Within an optimally tuned hybrid (PBE-based), Cs2AgInCl6 double perovskite (Fm-3m) is found to have a tuned share of exact exchange at short range of 41.5 % and a spread of the Wannier function that it's tuned on of 1.61 Å².
Within an optimally tuned hybrid (PBE-based), LiAlTe₂ (I4̄2d, tetragonal) is found to have a tuned share of exact exchange at short range of 40.4 % and a spread of the Wannier function that it's tuned on of 2.79 Å².
BaPbO2 (Cc) was studied in an optimally tuned hybrid (PBE-based), where its tuned share of exact exchange at short range equals 20.6 % and its spread of the Wannier function that it's tuned on equals 3.08 Å².
cubic BaF2 (Fm-3m) was studied in an optimally tuned hybrid (PBE-based), where its tuned share of exact exchange at short range equals 42.2 % and its spread of the Wannier function that it's tuned on equals 0.98 Å².
Ag₂AlBS₄ (P222₁, orthorhombic) was studied in an optimally tuned hybrid (PBE-based), where its tuned share of exact exchange at short range equals 26.8 % and its spread of the Wannier function that it's tuned on equals 2.05 Å².
Within an optimally tuned hybrid (PBE-based), SrH₂ (Fm3̄m, cubic) is found to have a tuned share of exact exchange at short range of 41.5 % and a spread of the Wannier function that it's tuned on of 1.70 Å².
Within an optimally tuned hybrid (PBE-based), Ba₂BiTaO₆ (I4/m, tetragonal) is found to have a tuned share of exact exchange at short range of 21.9 % and a spread of the Wannier function that it's tuned on of 1.37 Å².
Within an optimally tuned hybrid (PBE-based), CsAlAs₂S₅ (C2, monoclinic) is found to have a tuned share of exact exchange at short range of 25.2 % and a spread of the Wannier function that it's tuned on of 2.26 Å².
LiLuSiO₄ (Pnma, orthorhombic) was studied in an optimally tuned hybrid (PBE-based), where its tuned share of exact exchange at short range equals 35.1 % and its spread of the Wannier function that it's tuned on equals 0.92 Å².
Within an optimally tuned hybrid (PBE-based), Bi₂MgTiO₆ (R3, rhombohedral) is found to have a tuned share of exact exchange at short range of 20.6 % and a spread of the Wannier function that it's tuned on of 1.80 Å².
Within an optimally tuned hybrid (PBE-based), Lu₂HgF₈ (Cm, monoclinic) is found to have a tuned share of exact exchange at short range of 45.0 % and a spread of the Wannier function that it's tuned on of 0.32 Å².
CsH₃F₄ (R3c, rhombohedral) was studied in an optimally tuned hybrid (PBE-based), where its tuned share of exact exchange at short range equals 45.1 % and its spread of the Wannier function that it's tuned on equals 2.21 Å².
CaBiO₂Br (I4mm, tetragonal) was studied in an optimally tuned hybrid (PBE-based), where its tuned share of exact exchange at short range equals 41.7 % and its spread of the Wannier function that it's tuned on equals 2.21 Å².
SrIF (P4/nmm, tetragonal) was studied in an optimally tuned hybrid (PBE-based), where its tuned share of exact exchange at short range equals 46.6 % and its spread of the Wannier function that it's tuned on equals 2.82 Å².
Within an optimally tuned hybrid (PBE-based), SrBeSi₂N₄ (P6̄2c, hexagonal) is found to have a tuned share of exact exchange at short range of 25.8 % and a spread of the Wannier function that it's tuned on of 1.55 Å².
Within an optimally tuned hybrid (PBE-based), Rb₂SiF₆ (Fm3̄m, cubic) is found to have a tuned share of exact exchange at short range of 48.0 % and a spread of the Wannier function that it's tuned on of 3.42 Å².
Rb₂O (Pnma, orthorhombic) was studied in an optimally tuned hybrid (PBE-based), where its tuned share of exact exchange at short range equals 22.0 % and its spread of the Wannier function that it's tuned on equals 1.75 Å².
Within an optimally tuned hybrid (PBE-based), Ba2GaTaO6 (Fm-3m) is found to have a tuned share of exact exchange at short range of 23.0 % and a spread of the Wannier function that it's tuned on of 1.51 Å².
chalcopyrite In₀.₅Al₀.₅As (I4̄2d, tetragonal) was studied in an optimally tuned hybrid (PBE-based), where its tuned share of exact exchange at short range equals 27.6 % and its spread of the Wannier function that it's tuned on equals 3.68 Å².
Within an optimally tuned hybrid (PBE-based), CsPbIO₆ (P312, trigonal) is found to have a tuned share of exact exchange at short range of 24.3 % and a spread of the Wannier function that it's tuned on of 3.08 Å².
CuZnBS₃ (C222₁, orthorhombic) was studied in an optimally tuned hybrid (PBE-based), where its tuned share of exact exchange at short range equals 26.5 % and its spread of the Wannier function that it's tuned on equals 0.63 Å².
Within an optimally tuned hybrid (PBE-based), Hf2As4O13F2 (C2) is found to have a tuned share of exact exchange at short range of 32.1 % and a spread of the Wannier function that it's tuned on of 1.59 Å².
Within an optimally tuned hybrid (PBE-based), spinel MgSc₂Se₄ is found to have a tuned share of exact exchange at short range of 36.8 % and a spread of the Wannier function that it's tuned on of 2.43 Å².
K2NiF4-type Rb₂MgF₄ was studied in an optimally tuned hybrid (PBE-based), where its tuned share of exact exchange at short range equals 44.8 % and its spread of the Wannier function that it's tuned on equals 0.84 Å².